According to GGA-PBE, Sr2ZnMoO6 (Fm-3m) (at 7.5 GPa) has a lowest zone-centre optic mode frequency (negative when imaginary) of -151.9 cm^-1. At the PBE+U level, Cu2CoSnS4 (Fmm2) (uniaxially strained by +1% along [001]) shows a magnetization M of 0.00 μ_B/atom. According to LAK, YSc2AlN4 (I4/mmm) (+3% strain along the [100] axis, no transverse cell relaxation) has a direction-averaged hole mass mh (harmonic mean) of 0.403 m_e. According to GGA-PBE, Al2CS (R3m) (biaxial ε∥ = -2.4%, (0001) plane) has a total energy per atom referenced to zero strain of 15.95 meV/atom and an average in-plane stress (tensile positive) of -7.082 GPa. According to PBE+D3(BJ), TaNbW2Se8 (Pmm2) (-1.2% biaxial strain in the (010) plane) has a theoretical bandgap of 0.00 eV. At the rVV10 level, Sn2AsBr (Amm2) (pressurized to 1.5 GPa) shows an atomic volume of 27.9 Å³/atom. According to GGA-PBE, Ta5Ge3 (I4/mcm) (+1.2% biaxial strain in the (001) plane) has an average DOS within approximately ±0.4 eV of the Fermi level of 0.381 states/eV per atom. According to SevenNet-0 (machine-learned potential), InGaSe2 (I222) has a formation energy from the elements of -0.44 eV atom⁻¹. According to revPBE, CdMgTe2 (P3m1) has an atomic volume of 36.8 Å³/atom. At the GGA-PBE level, BiSb (P63mc) (remark: doubtful: it includes the strain energy of another functional's geometry) shows a total-energy difference E − E_P2/m of 95.56 meV/atom. At the DFT-LDA level, 8H-ZnS ((10-10)-plane biaxial strain: -1.5%, cell clamped out of plane) shows an average electron effective mass of 0.16 m_e. Experimentally, unstrained ZnS (phase not stated) has an electron mass of 0.28 m_e (at Γ). At the DFT-LDA level, B3PAsSb (P3m1) (remark: without LO-TO splitting) shows a maximum zone-center phonon frequency (no LO-TO splitting) of 772 cm^-1. According to vdW-DF-C09, Nb2S3Se (P-3m1) (P-3m1 chemical order, 5% hetero-pairs) (remark: doubtful: it includes the strain energy of another functional's geometry) has a formation energy from the elements of -1.24 eV atom⁻¹. According to GGA-PBE, Mg2TiSiO6 (R3) (-3% uniaxial strain along [1-100]) has an atomic volume of 9.6 Å³/atom. At the r²SCAN+rVV10 level, InAlO3 (P63/mmc) shows a direction-averaged hole mass mh (harmonic mean) of 1.473 m_e. At the GGA-PBE level, rutile IrO2 (biaxial ε∥ = -4.5%, (001) plane) shows an average DOS within approximately ±0.2 eV of the Fermi level of 0.460 states/eV per atom, a total energy per atom referenced to zero strain of 69.77 meV/atom and an average in-plane stress (tensile positive) of -24.32 GPa. According to PBE+U, Cd2CoBiO6 (Cmc21) has a max. atomic spin moment ms of 2.910 Bohr magnetons. At the GGA-PBEsol level, Na6SbBi (P-6m2) (uniaxially strained by -1% along [0001]) (remark: without LO-TO splitting) shows a maximum zone-center phonon frequency (no LO-TO splitting) of 204 cm^-1. According to GGA-PBE, MgZnO2 (P4/mmm) (+2% strain along the [100] axis, no transverse cell relaxation) has a total energy per atom referenced to zero strain of 4.278 meV/atom and a tension-positive uniaxial stress of 5.381 GPa. At the r²SCAN+rVV10 level, YGa3N4 (Cmmm) (keeping the YSc3N4 lattice) (remark: doubtful) shows an average DOS within approximately ±0.2 eV of the Fermi level of 0.072 states/eV per atom. According to r2SCAN meta-GGA, Fe2Co3O5 (C2/m) has a magnetization M of 1.70 μ_B/atom. At the PET-MAD-S 1.6 (machine-learned potential) level, CuGaPCl (R3m) (uniaxially strained by +1.5% along [0001]) shows a lowest zone-centre optic mode frequency (negative when imaginary) of 43.23 cm^-1. According to GGA-PBEsol, TiRu3O8 (P2/m) has an atomic volume of 10.3 Å³/atom. According to PET-OMat-S (machine-learned potential), InGaNSb (Pm) (remark: without LO-TO splitting) has a maximum zone-center phonon frequency (no LO-TO splitting) of 658 cm^-1.